Crystal  Space group  Case  Functional  Atomic volume [Å³/atom]
tetragonal CdO2Sn  No. 99  at 0.5 GPa  r2SCAN+D3(BJ)  16.4